LDA predicts that orthorhombic AuPTeI (space group Pmc2_1, No. 26) (remark: doubtful: it includes the strain energy of another functional's geometry) has an enthalpy of mixing ΔH_mix from the Pmma end members AuTe2I and AuP2I of 29.83 meV per atom.